Simulation summary

compound; space group; system; functional; remark; result
YWN3; C2/m, #12; (010)-oriented surface, d_slab = 5.3 Å; MS-PBEl; -; E_vac − E_CBM 4.27 eV
Mg6Sn5Bi; C2/m, #12; zinc incorporated on the tin sublattice (site 3 of 3), 1-in-10 replacement; r²SCAN; -; DOS within ~0.4 eV of EF 0.357 states/eV per atom
BaSrLa2N2Se2; Pc; -; HSE; doubtful: it includes the strain energy of another functional's geometry; ΔE_mix vs. Pca21 BaLaNSe and Pca21 SrLaNSe 8.470 meV per atom
RhNi4Al5; P4/mmm, #123; (101)-oriented surface, d_slab = 8.5 Å; GGA-PBEsol; -; E_surf 2.49 J/m2
Sc4TiO4Se4; C2/m, #12; (100)-oriented surface, d_slab = 6.6 Å; r²SCAN; -; DOS within ~0.2 eV of EF 0.345 states/eV per atom
La2BiO2; I4/mmm, #139; molybdenum incorporated on the bismuth sublattice, 1-in-5 replacement; r²SCAN; -; "DOS within ~0.4 eV of EF 0.096 states/eV per atom; spin polarization near the Fermi level 25.05 %; total spin moment ms of the cell 4 μB; largest on-site spin moment 3.833 μB"
Cu2ZnGeTe4; I-4; Hf substituting for Cu (site 2 of 2), 1 in 8; r²SCAN; -; ΔE_sub 0.31 eV
Mg3CdSeTe3; Amm2, #38; -; GGA-PBEsol; -; ΔEf -0.77 eV atom⁻¹
Zr3CoAl3Sn2; P-62m, #189; -; r2SCAN+rVV10; doubtful: it includes the strain energy of another functional's geometry; ΔEf -0.53 eV atom⁻¹
W3S2Te2Se2; Imm2; -; MS-PBEl; doubtful: it includes the strain energy of another functional's geometry; ΔE_mix vs. P-6m2 W3S2Se4 and P-6m2 W3S2Te4 0.844 meV per atom
Ca2Au3Zn4Al; P-4m2, #115; neutral zinc monovacancy (site 3 of 3), calculated in a cell of 30 atoms; HSE; -; DOS within ~0.4 eV of EF 0.349 states/eV per atom
Cd3Hg2S5; Imm2, #44; (100)-oriented surface, d_slab = 8.3 Å; Stillinger-Weber (force field); -; E_surf 0.82 J/m2
AgCu3Al2; P3m1, #156; -; EAM (force field); without LO-TO splitting; highest Γ-point phonon frequency 277 1/cm
Cu3Al; Pm-3n, #223; cadmium incorporated on the aluminum sublattice, 1-in-8 replacement; GGA-PBEsol; -; DOS within ~0.4 eV of EF 0.298 states/eV per atom
Sc5PSe4; I4/m; I substituting for Se, 1 in 12; r²SCAN; -; "unit-cell edge length a 8.693 Å; c-axis lattice parameter 5.443 Å; mean distance between the dopant and its 6 nearest neighbours 2.982 Å; ΔV/V (per-atom volumes) 2.018 %"
Ru2CuAl3; Cmmm, #65; -; GGA-PBEsol; -; "DOS within ~0.2 eV of EF 0.317 states/eV per atom; shear modulus (VRH average) 103.6 GPa; modulus of elasticity (Hill average) 262.6 GPa; Poisson's ratio (Voigt–Reuss–Hill average) 0.268; longitudinal sound velocity vl (polycrystalline) 6.662 km s⁻¹; polycrystalline shear wave velocity 3.752 km s⁻¹"
In2SeS; P63mc, #186; tin incorporated on the indium sublattice (site 1 of 4), 1-in-24 replacement; HSE06+D3(BJ); doubtful: the k-mesh, or the interpolation on it, may be too coarse; "total spin moment ms of the cell 0.500 μB; largest on-site spin moment 0.097 μB"
Pd3Te2; -; (010)-cut slab, ≈11-Å-thick layer; HSE; -; DOS within ~0.2 eV of EF 0.466 states/eV per atom
Pb4Si4Ge3C5; Imm2, #44; -; DFT-LDA; -; DOS within ~0.4 eV of EF 0.242 states/eV per atom
Bi3Te4; R-3m; -; rVV10; -; cell volume per atom 36.0 Å^3/atom
Ti5Ru6Al; Immm, #71; -; GGA-PBEsol; -; cell volume per atom 14.0 Å^3/atom
AlTiSiN; P63mc; (10-10) surface, 12.3 Å film; SOGGA; doubtful: the cells may differ in a second way, such as a distortion that only some of them made, so their differences needn't come from the stated change; DOS within ~0.2 eV of EF 0.549 states/eV per atom
Mg2La2ZnCdIn2; P-4m2, #115; -; r²SCAN; -; ΔE_mix vs. F-43m MgLaZnIn and F-43m MgLaCdIn 0.310 meV per atom
HfW2O8 (hafnium tungstate); P-3m1, #164; -; GGA-PBEsol; -; "computed widest band gap in the vicinity of the Fermi level 3.690 eV; computed electronic gap between occupied and empty levels 3.690 eV"
ZrNi2Ge3; I4/mmm; Si substituting for Ge (7-fold site), 1 in 12; PET-MAD-S 1.6 (machine-learned potential); -; ΔE_sub -0.32 eV
MnAl12; Im-3; Fe substituting for Mn, 1 in 4; PET-OMat-S (machine-learned potential); -; ΔE_sub 0.24 eV
InGaBP3; Cm; (010) surface, 5.5 Å film; GGA-PBEsol; -; VBM depth below vacuum 5.24 eV
Ag14GaGe; Amm2, #38; neutral silver monovacancy (site 3 of 7), calculated in a cell of 32 atoms; DFT-LDA; -; DOS within ~0.4 eV of EF 0.293 states/eV per atom
PdSbF6; Fm-3m, #225; -; r²SCAN; -; ΔEf -1.97 eV atom⁻¹
RhPd5; Cmmm, #65; (010)-oriented surface, d_slab = 11.6 Å; rMS-RPBEl; -; DOS within ~0.2 eV of EF 1.919 states/eV per atom
BaSn2F5I; Pmma, #51; neutral barium monovacancy, calculated in a cell of 36 atoms; r²SCAN; doubtful: the moment doesn't fit the electron count, so bands are partly filled on this k-mesh; "computed widest band gap in the vicinity of the Fermi level 3.079 eV; computed electronic gap between occupied and empty levels 0.000 eV"
LiGdS2; R-3m, #166; -; r²SCAN; -; largest on-site spin moment 6.766 μB